Calculated properties

compound; space group; case; theory; remark; result
germanium; Fd-3m; ordered alloy formed by replacing 1 out of every 16 Ge atoms with B, Ge15B (F-43m), uncharged cell, pure shear stress on (111) along [11-2], other stresses zero; DFT (PBEsol); "not checked against measurements; earlier instabilities weren't tested"; "τ_ideal (true shear stress, first peak) 5.27 GPa; engineering shear strain γm corresponding to the stress maximum 21 %; ideal shear strength change (τ_alloy − τ_host)/τ_host 11.4 %"
the gas-phase silylation W((CH3)3CN)2(N(CH3)2)2 + SiH4 → W((CH3)3CN)2(N(CH3)2)(SiH3) + HN(CH3)2; -; -; PW6B95-D3(BJ)//ωB97X-D3(BJ); not checked against measurements; ΔrH(298 K) 39.5 kJ mol⁻¹
Ti(CH3)Cl3* → Ti(CH2)Cl3* + H* on Al-terminated Al3Ti(110) with 17.1 H nm⁻² preadsorbed; -; cell cross-section 1.4 nm^2; RPBE//rev-vdW-DF2; "the search may have missed a lower arrangement of the layer; a lower path may have been missed; any barrier to entering the layer is left out"; saddle-point energy with respect to the gaseous reactant 1.44 eV
iridium; Fm-3m; silicon as a solute on the (111) face, Si substituting for a mid-terrace surface Ir atom on unreconstructed vicinal (332), close-packed B-type steps (triangular microfacet), terrace width 12.5 Å, one Si per 8.1 Å of step; DFT (PBEsol); converged only to about 0.04 eV; change in work function (Φ − Φ_clean) -0.06 eV
In-Zn-O in the amorphous phase (In:Zn at. ratio 1:3); -; "O atom (bonded to 4 Zn; 2.95 Å from the defect) at an O vacancy holding one H (charge +1; as H on metal; the missing O was bonded to 1 In and 3 Zn; nearest metals Zn at 1.7 Å, Zn at 2.2 Å, In at 2.2 Å, Zn at 2.5 Å and Zn at 3.2 Å)"; r2SCAN meta-GGA; "such values missed their lab check; a learned potential made the glass"; "¹⁷O NMR quadrupolar coupling parameter C_Q 1.33 MHz; quadrupolar asymmetry parameter ηQ 0.81"
[VO(C3H3O4)(C3H4O4)(OH)]+ in aqueous media; -; "distorted octahedral, singlet, ligand bound by 4 carboxyl O, protonated at carboxyl O ×3; ligand, in any protonation state: malonate"; B3LYP-D4/C-PCM with no outer waters; -; highest vibrational wavenumber in the harmonic approximation 3704 1/cm
monoclinic hafnium(IV) oxide; -; sulfur–sulfur defect pair (SO–SO), q = +1, S = 1/2, 3-fold and 3-fold coordinated O sites with mean Hf–O distances of 2.08 and 2.08 Å, approximate C1 symmetry; r2SCAN on HSE06 geometries; this charge is never the stable one; "sum of Hf atomic spin populations 0.09 electrons; sum of O atomic spin populations 0.16 electrons; sum of S atomic spin populations 0.75 electrons"
•Ga≡N3 defect near the interface of SiO2 on polar-face Al0.25Ga0.75N; -; 0.6 Å into the Al0.25Ga0.75N from interface 1, the metal face, (0001), of Al0.25Ga0.75N against SiO2, total charge 0, reaction: among the atoms of Ga-H + HCl, a step that breaks Ga-O, Ga-H and Cl-H and forms Al-Cl and H-H; HSE06 hybrid DFT; "one path at one site in one model; an end point may not be fully relaxed; may include a change elsewhere in the stack; not checked against measurements"; energy of the initial state with respect to a lone neutral passivated site and a free HCl molecule 0.98 eV
low quartz (silicon(IV) oxide); -; hydrogen–aluminum defect pair (H_i–Al_Si), net magnetization 0 μB (q = 0), 1 μB (q = -1); HISS; "one charge is never the lowest (negative U); such values missed their lab check"; "vertical photoionisation energy for electron release from charge state -1 7.23 eV; vertical photoluminescence energy for hole capture at charge -1 1.75 eV"
one Bi atom adsorbed on the bare (0001) surface of α-Al2O3; -; -; transition-state theory on rev-vdW-DF2 with r2SCAN+rVV10's prefactor; the same calculation in r2SCAN+rVV10 missed its lab check on barriers; "hopping rate per path in the easiest direction at 25 °C 420000 s⁻¹; hopping rate per path in the easiest direction at 100 °C 8.1e+06 s⁻¹; hopping rate per path in the easiest direction at 250 °C 2.4e+08 s⁻¹; hopping rate per path in the easiest direction at 400 °C 1.6e+09 s⁻¹"
gallium monophosphide; P63mc; WZ, [0001] tension, other σij = 0; r2SCAN meta-GGA; -; "strain perpendicular to both the pulling direction and [2-1-10] at 15% axial extension -1.1 %; strain perpendicular to both the pulling direction and [2-1-10] at 16.2% axial extension -1.1 %; strain perpendicular to both the pulling direction and [2-1-10] at 17.5% axial extension -1.1 %"
Zn/O co-substituted zinc-blende AlN with cation-site Zn and anion-site O fractions of 4.17% and 4.17% respectively; -; no applied stress, one SQS realization with cell contents Al46Zn2N46O2; r2SCAN+rVV10; -; "effective number of nearest neighbors of O 3.4; mean bond distance of O to its bonded neighbours 1.897 Å"
hydroxylated β-Ga2O3(010) with 5.8 terminal and 5.8 bridging OH/nm²; -; "reaction O-H* + O-GaCl2* → (O)2GaCl* + HCl (later ligand exchange; following O-H* + GaCl3 → O-GaCl2* + HCl; the grafted Ga is bonded to one O and two OH of the surface), periodic surface cell, 1.37 nm²"; r2SCAN+rVV10; the saddle may be that of another motion; "TS distance between the H and Cl atoms that become bonded 1.29 Å; R(O-H) in the transition-state geometry, bond broken 2.51 Å; transition-state interatomic distance of the Ga–Cl bond broken in the reaction, smaller of two values 3.98 Å; TS bond length of the longer of the two Ga–Cl bonds that are cleaved 4.19 Å; lower-bound estimate of the transition structure's imaginary frequency 207 1/cm"
SiF3-N(SiH3)2 + CH3COOH in aqueous solution, Si-N bond cleavage (silicon nitride cluster model); -; 3 added explicit waters, c(etchant) = 1 mol/L, along the associative path; LC-ωPBE-D3(BJ)/SMD//B3LYP-D4; this method missed its lab check; "free energy of the pre-reaction complex with respect to the isolated reactants at 25 °C 29.5 kJ mol⁻¹; G_rel of the 1st intermediate (adduct, T = 25 °C, referenced to separated reactants) 10.9 kJ mol⁻¹; relative Gibbs energy of the adduct INT2 (25 °C, separated reactants as zero) 10.4 kJ mol⁻¹; G_rel of the 3rd TS (2 H transfers, T = 25 °C, separated reactants as reference) 40.4 kJ mol⁻¹; ΔG(INT3, adduct) vs. separated reactants at 25 °C 10.2 kJ mol⁻¹; Gibbs energy of the fourth transition state relative to the separated reactants (Si-O forms and 3 H transfers, 25 °C) 34.2 kJ/mol"
a-Ta2O5; -; one Ne atom, at one cell's bottleneck, in a ring of 5 Ta and 5 O atoms, centred 1.82 Å from the nearest atom of the undisturbed glass, closest contact Ne to O 2.48 Å; PBE0-D3(BJ) on r2SCAN+rVV10 geometries; "not checked against measurements; a learned potential made the glass; the top is approximate, as no saddle converged"; "Ea for permeation (highest transition state on the easiest route through the glass vs. the free gas) 0.60 eV; overall diffusion barrier along the optimal minimum-energy path (MEP) through the glass, referenced to the lowest-energy site 0.64 eV"
ordered Mg0.25Zn0.75Se; P-43m; palladium dopant on a magnesium site (PdMg), ordered structure, atoms exchanged with the bulk elements; HSE06 hybrid DFT; "a hybrid suits this metal reservoir poorly; not checked against measurements"; "formation energy with the Fermi level at midgap 3.33 eV; favored charge state for the Fermi level at the gap center 0.00 e; formation energy (charge +1, Fermi level at VBM) 2.78 eV; formation energy (charge 0, Fermi level at VBM) 3.33 eV; formation energy (charge -1, Fermi level at VBM) 4.76 eV"
amorphous In-Zn oxide (In:Zn = 1:2); -; "O atom (of a hydroxyl; neighbours Zn at 1.95 Å (which has 4 O), Zn at 1.97 Å (4 O), Zn at 2.03 Å (4 O); H at 1.028 Å; 1.03 Å from the defect) at interstitial H (charge +1; as a hydroxyl; nearest metals Zn at 2.3 Å, Zn at 2.4 Å, Zn at 2.6 Å, Zn at 2.6 Å and Zn at 2.6 Å), 1 eV broadening, energy scale calibrated to ZnO's measured peak"; r2SCAN with a full core hole; "such values missed their lab check; a learned potential made the glass"; "oxygen K-edge XAS onset (0.25 Mb cross-section threshold) 533.73 eV; normalized first moment of the O K-edge XAS spectrum over 528–548 eV 539.72 eV; energy of the 1st of 2 peaks in the oxygen K-edge X-ray absorption spectrum 537.0 eV; O K-edge NEXAFS peak energy (2nd peak out of 2) 539.7 eV"
oxygen vacancy with incorporated fluorine near the interface between amorphous SiO2 and the amorphous InGaZnO4 beneath it; -; 2.2 Å into the a-InGaZnO4 from interface 2; r2SCAN meta-GGA; "one site in one model; the defect moves or rebonds away from this site; an unsure charge correction; a lower structure may be missing; not checked against measurements"; F dissociation energy to interstitial F 5.1 Å into a-InGaZnO4, EF at the VBM of a-InGaZnO4 1.63 eV
4H-carborundum; -; iridium dopant on a silicon site (IrSi), 4H polytype, charge 0, spin 1/2, on the hexagonal site of Si, about Cs symmetry, nucleus: C with 4 Si at 1.87 to 1.88 Å, 4.79 Å from the atom with the most spin; DD-PBE0 on HSE06 geometries; -; "¹³C isotropic hyperfine parameter a_iso 11.1 MHz; axial component b of the carbon-13 hyperfine tensor (A∥ = a + 2b) 1.28 MHz; spin density integrated over the atom's Voronoi cell 0.014 electrons"
Si(100)-(2×1) passivated with one Br per dimer atom, in which 1.7 Br/nm² have been swapped for F; -; 1.18 nm^2 surface supercell; r2SCAN+rVV10; -; broken back-bond count per simulation cell 0
HBr on an otherwise clean Re(0001) surface; -; coverage 0.95 per nm², reacted: split into Br (on Re) and H (on Re), 1 Br-H bond opened; rev-vdW-DF2; "the same calculation in r2SCAN+rVV10 missed its lab check; other products may be lower"; energy change on reactive adsorption of the gas-phase molecule (negative if exothermic) -2.67 eV
MoSi2; I4/mmm; Y migration by the vacancy mechanism, on Mo's site, paired with a vacancy of Mo, rich limits set by the pure elements or spontaneous vacancies, ignoring other compounds; PBEsol on r2SCAN geometries; "the same calculation in r2SCAN missed its lab check; may not be converged with the cell's size; an upper bound; diffusion in real samples may be far faster"; "Q with thermal equilibrium vacancies (Mo-rich limit) 9.36 eV; Q with thermal equilibrium vacancies (Si-rich limit) 7.56 eV"
rutile titanium(IV) oxide; -; tantalum dopant on a titanium site (TaTi), charge 0, spin 1/2, about C2v symmetry, nucleus: Ti with 6 O at 1.86 to 2.03 Å, 2.86 Å from the atom with the most spin, the lower in isotropic coupling's size of 2 such; HSE06 hybrid DFT; "hardly checked against measurements for such a metal; the defect's images may have set the spin's place; much of the isotropic part may be the PAW potential's error; the orbital term is left out, and may be large"; "smallest-magnitude principal value of the ⁴⁷Ti hyperfine tensor -0.67 MHz; principal value of A(⁴⁷Ti) with the second-largest magnitude 1.64 MHz; ⁴⁷Ti principal hyperfine coupling constant (largest in magnitude) 3.16 MHz; a_iso^core(⁴⁷Ti) 4.37 MHz"
adsorbate-free Ta(110); -; "C atom (in C6H14NSi; bonded to 3 H and C; one of 4 alike) of reacted SiH3(NiPr2) (split into C6H14NSi (on Ta) and 3 × H (on Ta)), surface coverage 0.81 nm⁻²"; RPBE ΔSCF on r2SCAN+rVV10 geometries; "its lab check passed, but had no case like this; other products may be lower; the hole is probably overscreened in this small cell; a charge-transfer final state, so the main line may lie higher"; binding energy of the C 1s photoemission line (zero at the Fermi level, calibrated using one measured line) 284.73 eV